| Formula | Space group | Case | Functional | Remark | Result |
|---|---|---|---|---|---|
| AlAuSe2 | P2/c, no. 13 | - | DFT (r2SCAN) | - | volume 22.0 Å³ per atom |
| Co3Fe4Ni | Im-3m, no. 229 | - | MACE-MPA-0 (machine-learned potential) | - | shear modulus (Hill average) 88.10 GPa; Young's modulus (Hill average) 230.3 GPa; elastic constant C11 257.0 GPa; elastic constant C12 170.1 GPa; elastic constant C44 140.9 GPa; Poisson's ratio (Hill average) 0.307 |
| CuTeY2 | R3m, no. 160 | - | DFT (PBEsol) | - | density of states within about 0.2 eV of the Fermi level 0.807 states/eV per atom; mean Fermi velocity 2.768 10⁵ m/s; shear modulus (Hill average) 25.51 GPa; Young's modulus (Hill average) 67.71 GPa; elastic constant C11 86.85 GPa; elastic constant C12 45.09 GPa |
| KBrI2 | P63/mmc | - | DFT (PBEsol) | - | static dielectric constant 7.3 |
| CTiZr3 | Pm-3m, no. 221 | - | DFT-LDA | - | volume 17.9 Å³ per atom |
| GaInTe3 | Cmc21, no. 36 | - | r²SCAN+D3(BJ)-ATM | - | volume 32.4 Å³ per atom |
| As3ScSe4Te2 | Cm, no. 8 | - | HSE06+D3(BJ) | - | computed band gap 0.94 eV |
| HgZn4SSe4 | R3m | - | hybrid DFT (HSE06) | - | computed band gap 1.19 eV |
| LiO6Pb2Sc | R3, no. 146 | -0.8% axial strain in the [11-20] direction | DD-RSH-CAM+SOC | - | computed smallest direct gap 2.869 eV |
| Co2Fe8GaSn | I4/mmm, no. 139 | - | DFT (r2SCAN) | - | magnetic moment 2.06 μB per atom |
| IrO6PbRu | P312, no. 149 | external pressure of 8 GPa | DFT (r2SCAN) | - | lowest optical phonon at the zone centre (negative if imaginary) -30.92 cm⁻¹ |
| O4SeTe | Pmc21, no. 26 | - | DFT (PBEsol) | - | computed band gap 3.33 eV |
| Ga2In2PSb3 | R3m, no. 160 | - | DFT (r2SCAN) | - | volume 29.6 Å³ per atom |
| Rh4Ta3Ti | I4/mmm, no. 139 | - | DFT (PBEsol) | without LO-TO splitting | highest zone-center phonon 257 cm⁻¹ |
| CuTe2Y | P3m1, no. 156 | - | DFT (PBEsol) | - | computed smallest direct gap 1.207 eV |
| NaLiTe | P4/nmm | - | mBEEF | - | computed smallest direct gap 3.177 eV |
| CdInTi10 | C2/m, no. 12 | -1% axial strain in the [100] direction | DFT (PBEsol) | - | volume 17.1 Å³ per atom |
| CdZn2HgSe3Te | Cm | - | LAK | doubtful: it includes the strain energy of another functional's geometry | energy of mixing from CdZn3Se3Te and CdHg3Se3Te in the Cm structure 2.377 meV/atom |
| CuGaRu | P4/nmm, no. 129 | - | DFT (r2SCAN) | - | computed band gap 0.00 eV |
| InNi2Y | R-3m, no. 166 | - | r²SCAN-L | - | formation energy -0.37 eV per atom |
| CuScSrTe3 | P21/m, no. 11 | - | DFT (PBEsol) | - | formation energy -1.12 eV per atom |
| CaSSeSr | R3m, no. 160 | - | PET-OMat-S+D3(BJ) (machine-learned potential) | - | formation energy -2.20 eV per atom |
| Al2V | Cmmm, no. 65 | - | DFT (r2SCAN) | - | density 4.040 g/cm³; mean distance to the nearest neighbour 2.627 Å; lattice constant a 3.836 Å; lattice constant b 11.80 Å; lattice constant c 3.809 Å; mean distance from the V site to its 12 nearest neighbours 2.742 Å |
| Ba2C2Te | C2/m, no. 12 | - | DFT (PBEsol) | - | lowest optical phonon at the zone centre (negative if imaginary) 63.36 cm⁻¹ |
| Ni3Zr5 | P4/mmm, no. 123 | - | EAM (force field) | - | lowest optical phonon at the zone centre (negative if imaginary) 71.41 cm⁻¹ |
| Ni2Si2Zr | I4/mmm, no. 139 | under biaxial strain of -2.25% in the (110) plane | DFT (PBEsol) | - | density of states within about 0.2 eV of the Fermi level 0.569 states/eV per atom; energy relative to the unstrained cell 14.58 meV/atom; mean in-plane stress, positive in tension -7.815 GPa |
| O3PdRa2 | Immm, no. 71 | - | GAM | - | density of states within about 0.4 eV of the Fermi level 0.362 states/eV per atom |
| CaIr2Zr2 | I4/mmm, no. 139 | under biaxial strain of +3% in the (001) plane | DFT (r2SCAN) | - | lowest optical phonon at the zone centre (negative if imaginary) 95.88 cm⁻¹ |
| BaSI | Immm | - | PET-MAD-S 1.6 (machine-learned potential) | without LO-TO splitting | highest zone-center phonon 493 cm⁻¹ |
| CN3Nb4 | Fmm2, no. 42 | - | DFT (PBEsol) | - | longitudinal speed of sound in a polycrystal 8.517 km/s; transverse speed of sound in a polycrystal 4.971 km/s; elastic Debye temperature 742.9 K |
| TaReS3Te | P3m1 | - | rev-vdW-DF2 | - | volume 19.9 Å³ per atom |
| AlAs3Ga3P | R3m, no. 160 | using the In3AlPAs3 cell parameters | r²SCAN0 | - | computed band gap 1.46 eV |